First-principles data

| Formula | Symmetry | System | Functional | Remark | Result |
|---|---|---|---|---|---|
| hydrogen-terminated silicon (111) surface (one H per topmost atom) after uptake of 2.6 HCl per square nanometer | - | recoil ejection of Si from the surface, kick along the outward normal to the Si atom and not to its ligands, which has 1 Si-Si and 3 Si-Cl bonds to the surface or its ligands and lies 0.82 Å below the highest atom, 1.15 nm² cell at 0 K | r2SCAN+rVV10 on r2SCAN geometries | the same calculation in r2SCAN missed its lab check on differences between elements' cohesive energies | energy cost of removing a neutral silicon atom with all atomic positions fixed 12.42 eV |
| initially bare cubic TaN(100), then modified (N replaced by 3 Cl: 5.2 per nm²) | - | recoil ejection of Cl from the surface, kick along the outward normal to the Cl atom, which has 4 Cl-Ta bonds to the surface and is outermost, 0.77 nm² cell at 0 K | r2SCAN molecular dynamics | not checked against measurements; the fragment may still share charge with the slab where its flight was stopped; from the kinematics of one elastic head-on hit from behind, so not a sputtering threshold | lowest helium ion kinetic energy that can impart the threshold recoil 13.4 eV; lowest neon ion kinetic energy that can impart the threshold recoil 5.30 eV; lowest argon ion kinetic energy that can impart the threshold recoil 4.92 eV; lowest krypton ion kinetic energy that can impart the threshold recoil 5.87 eV; lowest xenon ion kinetic energy that can impart the threshold recoil 7.32 eV; lowest primary electron energy able to impart the threshold recoil 73.9 keV |
| amorphous InGaZnO_x (In/Ga/Zn molar ratio 5/1/6) | - | O atom (bonded to 3 In and 1 Zn; 2.98 Å from the defect) at an O vacancy (charge 0; the missing O was bonded to 3 In and 1 Zn; nearest metals Zn at 1.6 Å, In at 2.1 Å, In at 2.3 Å, In at 2.8 Å and In at 2.9 Å) | r2SCAN | not checked against measurements; a learned potential made the glass; with the core hole its sign may differ | initial-state O 1s binding energy relative to the average for oxygen in the defect-free film 0.17 eV; O 1s binding energy shift without final-state effects, relative to the same atom in the absence of the defect 0.19 eV |
| oxygen vacancy in amorphous Ga–Zn–O (Ga:Zn = 1:2) | - | mean over sites | DD-PBE0 + transition-state theory with r2SCAN prefactors | a learned potential made the glass; not checked against measurements; in r2SCAN it would probably ionise first at most sites; a larger cell would probably lower r2SCAN's barrier at most sites | base-10 logarithm of the transition-state-theory rate (per second) for the lowest-barrier vacancy hop, q = 0, 100 °C -8.1; base-10 logarithm of the transition-state-theory rate (per second) for the lowest-barrier vacancy hop, q = 0, 250 °C -1.8; base-10 logarithm of the transition-state-theory rate (per second) for the lowest-barrier vacancy hop, q = 0, 400 °C 1.7 |
| magnesium monoxide | Fm3̄m | defect pair of a sodium substitutional on magnesium and a gallium substitutional on magnesium, charge -1, spin 1/2, about C2v symmetry, nucleus: O with 5 Mg at 2.03 to 2.10 Å and 1 Ga at 2.29 Å, 2.29 Å from the atom with the most spin, mean of 2 alike | r2SCAN on HSE06 geometries | this charge is never the stable one; in a test radical the isotropic part was over 25% off the all-electron value | ¹⁷O isotropic hyperfine coupling constant -121 MHz; electron–nuclear dipolar coupling constant T for ¹⁷O (A∥ = A_iso + 2T) -10.7 MHz |
| tetragonal germanium(IV) oxide | - | defect pair of hydrogen at an interstitial site and the germanium vacancy, charge -3, Cs symmetry, local vibrational mode: the 2nd highest of 2, a bend or wag of H across its bond to O | PBEsol at r2SCAN's lattice | - | harmonic vibrational wavenumber 1162 1/cm |
| A-lanthanum sesquioxide | - | vanadium substitutional on lanthanum, net spin 1 μB at charge +1 and 2 μB at charge 0 | DD-r2SCAN | the host also self-traps holes; such values missed their lab check | PL FWHM (0 K, hole capture, initial charge 0) 0.57 eV |
| 4H-carborundum | - | defect pair of a gallium substitutional on silicon and a beryllium substitutional on silicon, in its lowest form at each charge | DD-r2SCAN | the spin is unsure; not checked against measurements | Ω_rel at q = 0 3.7 Å3; biaxial strain coefficient of the formation energy, (001) plane, tensile strain positive, charge state q = 0 -15 meV/%; strain derivative of the defect formation energy for uniaxial stress along [100] (tensile strain positive), charge state 0, minimum over defect orientations -54 meV/%; strain derivative of the defect formation energy for uniaxial stress along [100] (tensile strain positive), charge state 0, maximum over defect orientations 78 meV/% |
| bare GaN(10-10) | - | C atom (in C5HF6O2; bonded to H and 2 C) of reacted hexafluoroacetylacetone (enol) (split into C5HF6O2 (on Ga and N) and H (on N)), coverage 1.01 per nm² | HSE06 ΔSCF on r2SCAN+rVV10 geometries | not checked against measurements; other products may be lower | C 1s CLS (ref. C bonded to H and 2 C in Hhfac gas) -2.42 eV |
| cubic BAs | F-43m | As on B's site next to Be on B's site, charge -1 | r2SCAN | such values missed their lab check; one k-point can split like atoms by about 0.3 eV | As 3d initial-state CLS (binding-energy scale, perfect-crystal reference) of one atom at a distance of 1.4 Å from the defect centre -0.51 eV; As 3d initial-state CLS (binding-energy scale, perfect-crystal reference) of one atom at a distance of 1.8 Å from the defect centre -0.21 eV; initial-state As 3d core-level binding-energy shift relative to the perfect crystal, averaged over 2 atoms 2.7 Å from the defect center -0.96 eV; initial-state As 3d core-level binding-energy shift relative to the perfect crystal, averaged over 2 atoms 2.9 Å from the defect center -0.23 eV; As 3d initial-state CLS (binding-energy scale, perfect-crystal reference) of one atom at a distance of 3.7 Å from the defect centre -0.95 eV; As 3d initial-state CLS (binding-energy scale, perfect-crystal reference) of one atom at a distance of 4.0 Å from the defect centre -0.28 eV |
| a-InGaZnO₄ surface at a coverage of 6.9 OH/nm² | - | band of the O-C stretch of CH2 bonded to C and O (mixed with the C-C stretch of CH3 bonded to C; 2 modes per cell) at the reacting site after the step O-H* + Si(OEt)4 → O-Si(OEt)3* + EtOH, 1.2 nm² cell | rev-vdW-DF2 | such values missed their lab check in r2SCAN+rVV10; one small patch, and a learned potential made the glass; the product may have lower forms | intensity-weighted average harmonic wavenumber 1036 1/cm |
| Ru(0001)-(2×2)-O (hcp hollow, 1/4 ML) | - | band of the rock of CH3 bonded to Al and Ru (the higher in wavenumber of 2 such; one mode per cell) at the reacting site after the step AlMe3 → AlMe2* + Me*, 1.0 nm² cell | PBEsol | not checked against measurements; the product may have lower forms | integrated IR absorption intensity per cell, polarised along the surface normal 0.1 km/mol |
| amorphous indium-gallium oxide (2:1 In:Ga) | - | 108 O atoms, defect-free, quenched sample 7 | r2SCAN | not checked against measurements; a learned potential made the glass | mean initial-state ΔEB(O 1s) for the 24 sites with 2 In + 1 Ga coordination (zero at the mean of all O sites) -0.20 eV; mean initial-state ΔEB(O 1s) for the 8 sites with 2 In + 2 Ga coordination (zero at the mean of all O sites) 0.26 eV; mean O 1s core-level binding-energy shift in the initial-state approximation for the 16 sites bonded to 3 In, with respect to the mean of all O sites -0.34 eV; mean initial-state ΔEB(O 1s) for the 28 sites with 3 In + 1 Ga coordination (zero at the mean of all O sites) 0.16 eV; mean O 1s core-level binding-energy shift in the initial-state approximation for the 14 sites bonded to 4 In, with respect to the mean of all O sites 0.07 eV; mean initial-state ΔEB(O 1s) for the 14 sites with 1 In + 2 Ga coordination (zero at the mean of all O sites) 0.09 eV |
| α-phase Ga₂O₃ (R-3c) where Cl occupies 1.04% of the O sites, dopant density 6.5 × 10²⁰ cm⁻³ | - | periodic array of neutral dopants, at the undoped r2SCAN lattice, no spin-orbit coupling | r2SCAN | not checked against measurements | band velocity renormalization v/v_undoped at the Fermi surface (corrected for Brillouin-zone folding) 1; Bloch character of the unfolded band at the Fermi energy 99 %; contribution of chlorine orbitals to the band on the Fermi surface (FS) 0.5 %; replaced-atom character of the undoped band at the Fermi surface 0.5 % |
| elementary step CH₂CHCHCH* + * → CH₂CHCCH* + H* on Rh(100) | - | - | r2SCAN+rVV10//rev-vdW-DF2 | the same calculation in rev-vdW-DF2 missed its lab check | energy barrier for the surface reaction from the adsorbed initial state 0.25 eV |
| amorphous Hf₀.₅Zr₀.₅O₂ on an amorphous SiO₂ substrate | - | O vacancy (charge 0; 0.3 Å into the amorphous Hf0.5Zr0.5O2 from the interface; nearest its centre are Si at 1.4 Å, Zr at 2.0 Å and O at 2.5 Å) in a stack | PBEsol on HSE06 geometries | atoms' shifts narrowly missed their lab check; one small model of the interface | defect-induced initial-state Si 2p core-level shift for one atom 1.4 Å from the defect center -0.76 eV; defect-induced initial-state Zr 3d core-level shift for one atom 2.0 Å from the defect center 0.01 eV; initial-state contribution to the defect-induced O 1s binding-energy shift ΔEB of an individual atom 2.5 Å from the defect center (algebraically 3rd highest of 3 distinct shifts at that distance) -0.43 eV; defect-induced O 1s XPS binding energy shift in the initial-state approximation for an atom located 2.5 Å from the center of the defect, ranked 2nd of the 3 types there in descending order of value -0.29 eV; initial-state O 1s BE shift due to the defect for the atom with the highest of 3 distinct values 2.5 Å from its center 0.10 eV; defect-induced initial-state O 1s core-level shift for one atom 2.7 Å from the defect center -0.47 eV |
| MFM capacitor at V = 0 (film: Pca21 HfO₂ (111), both electrodes: Ru (0001)) | - | 6 cation planes thick, hcp Ru strained to fit the film, abrupt single-domain model, polarization counted from cubic fluorite, with 1/2 O removed and 1/2 N added for each outermost cation at its top interface, at the bottom electrode | LDA on r2SCAN+rVV10 geometries | the same calculation in r2SCAN+rVV10 missed its lab check; includes any change in the interface's bonding | electron barrier with polarization pointing away from the electrode minus that with it pointing toward the electrode -0.27 eV |
| titanium trialuminide | I4/mmm | iodine diffusing interstitially, at rest I takes a site of Al and pushes that atom out, in the slowest direction, nearly isotropic | r2SCAN+rVV10 + harmonic transition-state theory on rescaled r2SCAN geometries and vibrations | not checked against measurements; the lowest interstitial has a host atom off its site, which may take a high barrier to reach; a lower, broken-up form of the interstitial isn't counted; the small cell strains the saddle, raising its energy; one saddle of the network is mostly a move of host atoms, with an assumed prefactor; a lower path may have been missed; most of the impurity would be trapped at vacancies, so a measured diffusivity would be lower; reaching this path from the most stable site may cost more | common logarithm of the diffusion constant in m² s⁻¹ at 100 °C -39.1; common logarithm of the diffusion constant in m² s⁻¹ at 400 °C -24.7; common logarithm of the diffusion constant in m² s⁻¹ at 800 °C -18.0; diffusion Ea (local Arrhenius slope, 400 °C) 2.39 eV; log₁₀[D₀/(m² s⁻¹)] at 400 °C -6.7 |
| gaseous Pt(OH)(dmap) | - | name: (1-dimethylamino-2-propoxo)(hydroxo)platinum | G0W0@ωB97X-D3(BJ)//ωB97X-D3(BJ) | not checked against measurements | binding energy of the occupied level numbered 7 from the HOMO, degenerate sets counted once 11.9 eV; binding energy of the occupied level numbered 8 from the HOMO, degenerate sets counted once 12.8 eV; binding energy of the occupied level numbered 9 from the HOMO, degenerate sets counted once 13.3 eV; binding energy of the occupied level numbered 10 from the HOMO, degenerate sets counted once 13.8 eV; binding energy of the occupied level numbered 11 from the HOMO, degenerate sets counted once 14.2 eV; binding energy of the occupied level numbered 12 from the HOMO, degenerate sets counted once 14.7 eV |
| NiSi | Pnma | randomly placed S atoms on Si sites, 3.1 per 100 lattice sites, or 6% of the Si sites, atoms at rest, averaged over directions | LDA + Kubo-Greenwood on PBEsol geometries | - | residual resistivity ρ0 36.7 μΩ-cm; specific residual resistivity of the defects ρ0/c 12 μΩ cm per % of sites |
| NiAl | Pm-3m | Cu-O pair (Cu on Ni's site and O off-centre on a vacant Ni site), CsCl type structure, 108-site supercell, 3.30 Å apart, on lattice sites 4.05 Å apart, sharing 2 host neighbours, O beside 4 Al and 1 Ni | PBEsol on rescaled r2SCAN geometries | not checked against measurements; may include binding to the vacancy beside O | Eb (positive if bound) -0.025 eV |
| transition state for gas-phase ligand exchange between HfF₄ and SiCl(CH₃)₃ to give HfClF₃ and SiF(CH₃)₃ | - | singlet path | ωB97X-D3(BJ) | - | imaginary frequency ν‡ (absolute value) 156 1/cm; net Hirshfeld charge on the first reactant moiety -0.13 e |
| gas-phase conversion of Ta(CH₃)₃Cl₂ to Ta(CH₃)₂(PH₂)Cl₂ via protonolysis by PH₃ with release of CH₄ | - | - | PBE0-D3(BJ)//ωB97X-D3(BJ) | the same calculation in ωB97M-V missed its lab check on activation energies | ΔH‡ (298 K, singlet path, vs. separated reactants) 76.9 kJ mol⁻¹ |
| β-Si₃N₄ (0001) surface without adsorbates | - | surface N atom (bonded to 2 Si, and to Zr of the adsorbate; 0.2 Å below the adsorbate-free surface's top heavy atom; one of 3 alike) beside intact adsorbed Zr(NMe2)4, coverage 0.67 per nm² | PBEsol ΔSCF on r2SCAN+rVV10 geometries | its lab check passed, but had no case like this; the surface is metastable, as it has a lower form; partly dissociated, with a bond stretched by over 18% | N 1s binding energy (referenced to the vacuum level of the adsorbate-free surface, calibrated to one measured line) 402.15 eV; binding energy offset of the nitrogen 1s photoemission peak from the substrate's own peak -0.66 eV |
| amorphous indium-zinc oxide (1:5 In:Zn) | - | O atom (of those within 4 Å) whose 1s level changes most at interstitial H (charge -1) | LAK on r2SCAN geometries | such values missed their lab check; a learned potential made the glass; some sites aren't minima in HSE06; some sites include a lasting rearrangement of the glass; most sites probably have a lower form | average absolute ¹⁷O quadrupole coupling constant C_Q for 24 sites 2.57 MHz; minimum magnitude of the ¹⁷O quadrupolar coupling constant C_Q over 24 sites 1.34 MHz; maximum absolute nuclear quadrupole coupling constant C_Q of oxygen-17 among 24 sites 5.13 MHz; 1σ dispersion in the magnitude of C_Q (e²qQ/h) for ¹⁷O over 24 sites 0.90 MHz; mean magnitude of the ¹⁷O quadrupolar coupling constant C_Q over the 3 sites coordinated by 1 In and 2 Zn 2.75 MHz; mean magnitude of the ¹⁷O quadrupolar coupling constant C_Q over the 8 sites coordinated by 1 In and 3 Zn 2.49 MHz |
| amorphous In-Ga-Zn oxide (In:Ga:Zn = 2:1:3) | - | 11 non-hydroxyl O atoms (those within 4 Å of the defect) at interstitial H (charge +1; as a hydroxyl; nearest metals Zn at 2.4 Å, Ga at 2.4 Å, In at 2.4 Å, Zn at 2.6 Å and In at 2.7 Å) | r2SCAN | not checked against measurements; a learned potential made the glass; includes a lasting rearrangement of the glass; without the cell's charged background, about 0.2 eV higher per unit of positive charge | initial-state contribution to the mean oxygen 1s binding-energy shift from the same atoms in the absence of the defect 0.06 eV |
| amorphous Al2O3 with 7.2 OH per nm² | - | C atom (bonded to 3 H and N; one of 6 alike) of intact adsorbed ZrCp(NMe2)3, coverage 0.45 per nm² | PBEsol ΔSCF on r2SCAN+rVV10 geometries | not checked against measurements; one small patch, and a learned potential made the glass; the surface is metastable, as it has a lower form; at best metastable, as a reacted form is lower; a bond of the surface opens | XPS chemical shift of C 1s relative to carbon bonded to 3 H and N in gaseous cyclopentadienyl tris(dimethylamino)zirconium -0.01 eV |
| beta-Ga2O3 | C2/m | N on O's site next to a vacancy of Ga, on the Ga site with 4 O neighbours at a mean 1.84 Å and the O site with 3 Ga neighbours at a mean 1.87 Å, net spin 2 μB at charge 0 and 1 μB at charge -1 | DD-r2SCAN | one charge is never the lowest (negative U); such values missed their lab check | Franck–Condon shift dFC in charge state 0, from the geometry of charge state -1 1.72 eV; Huang–Rhys factor in charge state 0, starting from the geometry of charge state -1 62; ħω_eff, charge state q = 0, along the 0/-1 configuration coordinate 25 meV; Franck–Condon shift dFC in charge state -1, from the geometry of charge state 0 1.74 eV; Huang–Rhys factor in charge state -1, starting from the geometry of charge state 0 55; ħω_eff, charge state q = -1, along the 0/-1 configuration coordinate 28 meV |
| amorphous indium-gallium oxide (1:1 In:Ga) | - | O atom (bonded to 2 In and 2 Ga; 2.85 Å from the defect) at interstitial H (charge -1; as H on metal; nearest metals Ga at 1.5 Å, In at 2.0 Å, In at 2.8 Å, Ga at 3.1 Å and In at 3.5 Å) | HSE06 on r2SCAN geometries | such values missed their lab check; a learned potential made the glass; usually not the lowest form at this charge | ¹⁷O quadrupole coupling constant (C_Q) 2.07 MHz |
| rutile tin(IV) oxide | - | aluminum substitutional on tin | HSE06 | the carriers may be the host's own; a charge may not be stable; a further charge may be stable; not checked against measurements | upper limit of the stable charge-state range 3 e |
| amorphous InGaZnO_x (In/Ga/Zn molar ratio 2/3/1) | - | O atom (bonded to 2 In and 1 Ga; 3.28 Å from the defect) at an O vacancy (charge +2; the missing O was bonded to 2 In and 2 Ga; nearest metals Ga at 2.4 Å, In at 2.5 Å, Ga at 2.6 Å, In at 2.9 Å and In at 3.6 Å) | r2SCAN | not checked against measurements; a learned potential made the glass; without the cell's charged background, about 0.2 eV higher per unit of positive charge; with the core hole its sign may differ | initial-state O 1s binding energy relative to the average for oxygen in the defect-free film -0.21 eV; O 1s binding energy shift without final-state effects, relative to the same atom in the absence of the defect 0.29 eV |
| ordered Ga₀.₁₂₅Al₀.₈₇₅N | Cm | lithium substitutional on aluminum, an ordered alloy, on the 2a site with 4 N neighbours at a mean 1.90 Å | DD-RSH-CAM | a lower state may be missing | 300 K emission peak width (FWHM) for capture of a CBM electron by the -1 charge state 0.65 eV |